Calculated properties

MgNi4Ga3 (R-3m, rhombohedral), (10-10) face, slab thickness = 3.6 Å by DFT (r2SCAN) => work function Φ 3.96 eV
CaMgCu (Pbcm), (100) surface, 17.1 Å film by DFT (r2SCAN) => work function Φ 2.82 eV
W5S7Se3, N substituting for S (site 3 of 7) in a sheet, 1 in 14 by DFT (r2SCAN) (remark: doubtful) => work function Φ 5.27 eV
SnGe (P6_3/mmc, hexagonal), (0001) face, H-terminated 14.1 Å slab by TM => work function Φ 4.41 eV
Sc3PdGe3 (C2/m, monoclinic), (001) face, slab thickness = 12.3 Å by optPBE-vdW => work function Φ 3.82 eV
SrIn5 (P6/mmm), (10-10) surface, 9.0 Å film by HISS => work function Φ 3.90 eV
Hf5NbRu4 (P4/mmm, tetragonal), (110) face, slab thickness = 9.1 Å by r2SCAN+rVV10 => work function Φ 4.43 eV
WIr3 (Pm-3m, cubic), (111) face, slab thickness = 8.9 Å by DFT (PBEsol) => work function Φ 5.44 eV
CaZn2AlSi, (100)-cut slab, ~12 Å thick ({100} of the parent tetragonal lattice), outermost Ca replaced by Ba by HSEsol+SOC => work function Φ 3.34 eV
VPd3Cu2, (101)-cut slab, thickness ≈ 13 Å, indexed as {301} in the underlying tetragonal cell by DFT (PBEsol) => work function Φ 4.64 eV
TiRu3P2 (Pmc2_1, orthorhombic), (010) face, slab thickness = 6.8 Å by DFT (PBEsol) => work function Φ 3.92 eV
Zr2PtGe, (010)-cut slab, ca. 8 Å thick, in the ordered crystal's own setting by hybrid DFT (HSE06) => work function Φ 3.82 eV